Computed values

Formula & Symmetry & System & Theory & Result \\
\hline
Fe₅Ca & No. 191 & - & r2SCAN & cell volume per atom 15 Å3/atom \\
Zn2Hg4SSe5 & P3m1 & - & PBEsol & power reflection coefficient at 589 nm 29.46 %; refractive index n (λ = 589 nm) 3.231; extinction coefficient k at 589 nm 0.650; refractive index n (λ = 193 nm) 2.075; extinction coefficient k at 193 nm 1.963 \\
Ga2Al3AsSb4 & Cm & +1% uniaxial strain along [010] & PET-OMat-S (machine-learned potential) & cell volume per atom 29 Å3/atom \\
Ba₃SSe₂ & No. 164 & - & GLLB-SC & hole effective mass (harmonic mean over directions) 0.621 m_0 \\
HgMoF6 & P63/mmc & - & HSE06 & calculated E_gap 0.7 eV \\
Re₅WNb₂ & No. 44 & - & RPA@r²SCAN & heat of formation 0.0 eV atom⁻¹ \\
WV₂Si₆ & No. 21 & [001] axis strained uniaxially by -2% & LDA & electronic DOS in a window of about ±0.2 eV centered on the Fermi energy 0.409 states/eV per atom \\
CaFeIrGe2 & I-4m2 & +0.75% biaxial strain in the (100) plane & HISS & electronic DOS in a window of about ±0.2 eV centered on the Fermi energy 0.268 states/eV per atom; spin polarisation of the electronic states near the Fermi level 25.64 %; highest spin moment of any atom 3.271 μ_B \\
Ag9InSn2 & P-6m2 & - & PBEsol & cell volume per atom 19 Å3/atom \\
Cu₁₅Co & No. 187 & - & PBEsol & electronic DOS in a window of about ±0.4 eV centered on the Fermi energy 0.552 states/eV per atom; spin polarisation of the electronic states near the Fermi level -27.85 %; highest spin moment of any atom 0.905 μ_B \\
Ba2CuFeO3S & P4/nmm & -3.6% biaxial strain in the (100) plane, other dimensions held & LDA & electronic DOS in a window of about ±0.4 eV centered on the Fermi energy 0.385 states/eV per atom; spin polarisation of the electronic states near the Fermi level -62.24 %; highest spin moment of any atom 3.321 μ_B \\
GaSeS & No. 2 & - & rVV10 & lowest optical phonon frequency at Γ (imaginary shown as negative) 33.45 cm-1 \\